| formula | symmetry | method | formation energy [eV per atom] |
|---|---|---|---|
| LaY2Sn | P4/mmm | DFT-LDA | -0.4 |
| ZnSnBi2 | I-42d | r2SCAN+rVV10 | 0.1 |
| ordered Nb0.5Ta0.5Mo2 | Cmm2 | DFT (PBEsol) | -0.1 |
| Pb2ZnSnSe4 | P2/m | optPBE-vdW | -0.5 |